Computed values

near-interface Si dangling bond (back bonds: 2 N, 1 O) in Si4O5N2 on Si(001), 1.9 Å into the amorphous Si4O5N2 from interface 1, total charge 0, reaction: Si• + NH3 → Si-NH2 + H; r2SCAN + harmonic transition-state theory (remark: one path at one site in one model; the bonds that change differ from those named; the released atom ends up bonded, not free; only H's modes are counted; no tunnelling; not checked against measurements); H/D KIE for the reverse step at 125 °C: 2.4; H/D KIE for the reverse step at 400 °C: 1.8
an O vacancy near the interface of amorphous HfO2 on monolayer WS2, 1.1 Å into the amorphous HfO2 from interface 1, total charge +2, reaction: H in the O vacancy + H on a nearby anion → the vacancy + H2; r2SCAN+rVV10 + harmonic transition-state theory (remark: one path at one site in one model; may include a change elsewhere in the stack; only H's modes are counted; no tunnelling; not checked against measurements); H/D KIE for the reverse step at 125 °C: 2.7; H/D KIE for the reverse step at 400 °C: 2.2
a Ge dangling bond (backed by two Ge and one O) near the interface of HfO2 on Ge(001), 0.4 Å into the Ge from interface 2, the lower (001) face of Ge against HfO2, total charge +1, reaction: Ge-H + H on an anion → bare Ge + H2; r2SCAN + harmonic transition-state theory (remark: one path at one site in one model; the end is hardly a minimum; the end differs between HSE06 and r2SCAN; only H's modes are counted; no tunnelling; not checked against measurements); H/D KIE for the reverse step at 125 °C: 1.5; H/D KIE for the reverse step at 400 °C: 1.4
near-interface Si dangling bond (back bonds: 2 Si, 1 O) in a HfO2/SiO2/Si(001) stack, 0.6 Å into the Si from interface 1, the upper (001) face of Si against SiO2, total charge 0, reaction: Si-H + H2O → Si-OH + H2; r2SCAN + harmonic transition-state theory (remark: one path at one site in one model; the products have a lower arrangement; only H's modes are counted, with one too many at the saddle; no tunnelling; not checked against measurements); H/D KIE for the reverse step at 125 °C: 0.6; H/D KIE for the reverse step at 400 °C: 0.8
nitrogen vacancy near the Si3N4/Si(001) interface, 2.1 Å into the amorphous Si3N4 from interface 1, total charge +2, reaction: H in the N vacancy → the vacancy + H on a nearby anion; r2SCAN + harmonic transition-state theory (remark: one path at one site in one model; the products have a lower arrangement; only H's modes are counted; no tunnelling; not checked against measurements); H/D KIE for the reverse step at 125 °C: 4.9; H/D KIE for the reverse step at 400 °C: 2.6
a Ge dangling bond (backed by three Ge) near the interface of GeO2 on Ge(001), 1.5 Å into the Ge from interface 2, total charge +1, reaction: Ge-H → bare Ge + H in a nearby bond; r2SCAN + harmonic transition-state theory (remark: one path at one site in one model; more than one step, with one saddle converged; the products have a lower arrangement; a carrier stays in the bands, so the reacting atoms have another charge; only H's modes are counted; no tunnelling; not checked against measurements); H/D KIE for the reverse step at 125 °C: 1.4; H/D KIE for the reverse step at 400 °C: 1.4
SiO2 on Si0.75Ge0.25(110) coherently strained to Si, Si dangling bond (backed by three Si, a centre of the Pb family) near the interface, 0.9 Å into the Si0.75Ge0.25 from interface 1, total charge 0, reaction: Si• + H2O → Si-OH + H; r2SCAN + harmonic transition-state theory (remark: one path at one site in one model; the bonds that change differ from those named; the released atom ends up bonded, not free; only H's modes are counted; no tunnelling; not checked against measurements); H/D KIE for the reverse step at 125 °C: 2.8; H/D KIE for the reverse step at 400 °C: 1.9
regular O atom near the a-Al2O3/a-InGaZnO4 interface, 1.2 Å into the amorphous Al2O3 from interface 1, total charge +1, reaction: O-H → H on another O, sought towards the channel's middle; r2SCAN + harmonic transition-state theory (remark: one path at one site in one model; the products have a lower arrangement; only H's modes are counted; no tunnelling; not checked against measurements); H/D KIE for the reverse step at 125 °C: 3.5; H/D KIE for the reverse step at 400 °C: 2.3
Si₂Ge≡Ge• centre near the SiO2/relaxed Si0.25Ge0.75(001) interface, 1.4 Å into the Si0.25Ge0.75 from interface 1, total charge +1, reaction: Ge-H + H in a bond of the channel → bare Ge + H2; r2SCAN + harmonic transition-state theory (remark: one path at one site in one model; only H's modes are counted; no tunnelling; the same calculation in HSE06 missed its lab check); H/D KIE for the reverse step at 125 °C: 3.1; H/D KIE for the reverse step at 400 °C: 2.4
Ga dangling bond back-bonded to three N atoms near the Al2O3/Al0.25Ga0.75N(0001) interface, 0.9 Å into the Al0.25Ga0.75N from interface 1, the Ga face, (0001), of Al0.25Ga0.75N against Al2O3, total charge 0, reaction: Ga• + HF → Ga-F + H; r2SCAN + harmonic transition-state theory (remark: one path at one site in one model; the released atom ends up bonded, not free; only H's modes are counted; no tunnelling; not checked against measurements); H/D KIE for the reverse step at 125 °C: 1.3; H/D KIE for the reverse step at 400 °C: 1.4
Si dangling bond backed by two C and one N near the nitrided SiO2/4H-SiC(11-20) interface, 0.6 Å into the 4H-SiC from interface 1, total charge +1, reaction: among the atoms of Si-H, a step that forms C-H; r2SCAN + harmonic transition-state theory (remark: one path at one site in one model; a more direct path may be much lower; the end is hardly a minimum; the end differs between HSE06 and r2SCAN; only H's modes are counted, with one too many at the saddle; no tunnelling; the same calculation in HSE06 missed its lab check); H/D KIE for the reverse step at 125 °C: 1.0; H/D KIE for the reverse step at 400 °C: 1.0
regular O atom near the a-Al2O3/a-InGaZn4O7 interface, 2.1 Å into the amorphous Al2O3 from interface 2, total charge +1, reaction: O-H → H on another O, sought towards the channel's middle; r2SCAN + harmonic transition-state theory (remark: one path at one site in one model; the products have a lower arrangement; only H's modes are counted; no tunnelling; not checked against measurements); H/D KIE for the reverse step at 125 °C: 3.6; H/D KIE for the reverse step at 400 °C: 2.3
an O vacancy near the interface of amorphous HfO2 on amorphous InGaZnO4, 0.5 Å into the amorphous InGaZnO4 from interface 2, total charge +2, reaction: H in the O vacancy + H on a nearby anion → the vacancy + H2; r2SCAN + harmonic transition-state theory (remark: one path at one site in one model; only H's modes are counted; no tunnelling; not checked against measurements); H/D KIE for the reverse step at 125 °C: 2.1; H/D KIE for the reverse step at 400 °C: 1.9
Ga DB backed by three N atoms near the interface of SiO2 with the polar faces of Al0.25Ga0.75N, 0.6 Å into the Al0.25Ga0.75N from interface 1, the metal face, (0001), of Al0.25Ga0.75N against SiO2, total charge 0, reaction: Ga• + HCl → Ga-Cl + H; r2SCAN + harmonic transition-state theory (remark: one path at one site in one model; the released atom ends up bonded, not free; an end point may not be fully relaxed; may include a change elsewhere in the stack; more than one step, with one saddle converged; only H's modes are counted; no tunnelling; not checked against measurements); H/D KIE for the reverse step at 125 °C: 5.1; H/D KIE for the reverse step at 400 °C: 2.6
an N vacancy near the interface of Si3N4 on the polar faces of Al0.25Ga0.75N, 1.4 Å into the Al0.25Ga0.75N from interface 1, the metal face, (0001), of Al0.25Ga0.75N against Si3N4, total charge +1, reaction: the N vacancy + H2 → 2 H on its cations; r2SCAN + harmonic transition-state theory (remark: one path at one site in one model; a doubtful saddle; no saddle lies above both ends; only H's modes are counted; no tunnelling; not checked against measurements); H/D KIE for the reverse step at 125 °C: 0.5; H/D KIE for the reverse step at 400 °C: 0.7
an O vacancy near the interface of amorphous HfO2 on amorphous In3GaZn2O8, 5.1 Å into the amorphous HfO2 from interface 1, total charge +2, reaction: H in the O vacancy + H on a nearby anion → the vacancy + H2; r2SCAN + harmonic transition-state theory (remark: one path at one site in one model; only H's modes are counted; no tunnelling; not checked against measurements); H/D KIE for the reverse step at 125 °C: 2.8; H/D KIE for the reverse step at 400 °C: 2.2